crystal	theory	remark	result
Si0.5Ge0.5(100), with OH on each dimer's Si and H on its Ge, on alternate sides of the row	HSE06//r2SCAN+rVV10	one random arrangement of the alloy; a thin slab's edges, which may be those of its other face	EV relative to E_vac -4.93 eV
α-quartz SiO2(0001) with 9.7 geminal silanols per nm²	HSE06+D3(BJ)//r2SCAN+rVV10	a thin slab's edges, which may be those of its other face	valence band maximum relative to the vacuum level -9.29 eV; conduction band minimum relative to the vacuum level -1.64 eV